DFT results

Formula; System; Theory; Remark; Segregation energy of the defect from the CoSi2 lattice interior (negative = trapped at the boundary) [eV]
diffusion of the pair of substitutional S and a vacancy on Co sites along the coincidence interface of Si-terminated CoSi2(111) with β-Si3N4(0001); 4:1 coincidence cell, rotation angle 0°, Si3N4 strained by -1.2% and -1.2%; r²SCAN; "this method missed its lab check; an idealized interface; may depend on the cell's width; depends on the coverage, as the cell is narrow"; -0.81
diffusion of the interstitial O along the coincidence interface of Si-terminated CoSi2(111) with two sheets of graphene; graphene strained by 0.1% and 0.1% to fit a 3:7 surface-cell match at 10.9° rotation; rev-vdW-DF2; "the same calculation in r2SCAN missed its lab check; an idealized interface"; -1.39